DFT (r2SCAN) predicts that trigonal TiTa3Al2C2 (titanium tantalum aluminum carbide) (P3m1, No. 156) has a zz component of the Ti electric-field-gradient tensor in its principal axis system of 2.18 ×10²¹ V/m², a ηQ(Ti) of 0.00, a Ti NQCC (absolute value) of 13.0 MHz and a frequency of the uppermost Ti NQR line of 2.78 MHz.